DFT results

When the (11-20) surface of YAlO3 in R-3c (5.3 Å film) is calculated with CHGNet 0.3.0 (machine-learned potential), the surface energy is 0.89 J/m2.